DFT results

compound  case  theory  remark  transition-state energy relative to the adsorbed state [eV]  transition state energy with respect to the isolated reactants [eV]  reverse reaction barrier [eV]  energetic span δE, max(Ej − Ei) with state j after state i [eV]
α-cristobalite SiO₂(101) with single silanols (one OH per surface Si) at 4.9 per nm²  reaction O-SiHMe(OEt)* + O3 → O-SiMe(OEt)(OOOH)* (oxidant's insertion; following O-H* + SiHMe(OEt)2 → O-SiHMe(OEt)* + EtOH; the grafted Si is bonded to one O of the surface), 1.63 nm² cell  RPBE//r²SCAN+rVV10  not checked against measurements; one determinant describes ozone poorly  0.02  0.24  3.08  0.24